Simulation summary

* YSn2 [Cmcm]: r²SCAN phonon energy at 50% accumulation of the 77 K electrical resistivity 11 meV
* orthorhombic palladium monosilicide: r²SCAN phonon energy at 50% accumulation of the 77 K electrical resistivity 13 meV
* MgNb2B6 [P6/mmm]: r²SCAN phonon energy at 50% accumulation of the 77 K electrical resistivity 24 meV
* tetragonal Au1 Mg3 Pt2 [P4/mmm]: r²SCAN phonon energy at 50% accumulation of the 77 K electrical resistivity 7.5 meV
* cubic Ag1 Cu7 [Fm-3m]: r²SCAN phonon energy at 50% accumulation of the 77 K electrical resistivity 15 meV
* Ta2MoRh [Fm-3m]: r²SCAN phonon energy at 50% accumulation of the 77 K electrical resistivity 13 meV
* tetragonal Al8 Pd1 Sc2 [P4/mmm]: r²SCAN phonon energy at 50% accumulation of the 77 K electrical resistivity 22 meV
* Pd3In7 [Im-3m]: r²SCAN phonon energy at 50% accumulation of the 77 K electrical resistivity 8.4 meV
* hexagonal holmium diboride (HoB2) [P6/mmm]: r²SCAN phonon energy at 50% accumulation of the 77 K electrical resistivity 16 meV
* monoclinic B2 La5 N6 [C2/m]: r²SCAN phonon energy at 50% accumulation of the 77 K electrical resistivity 15 meV
* Ti3TaAl2C2 [P3m1]: r²SCAN phonon energy at 50% accumulation of the 77 K electrical resistivity 22 meV
* cubic Co2 Pd1 Te4 [Fd-3m]: r²SCAN phonon energy at 50% accumulation of the 77 K electrical resistivity 11 meV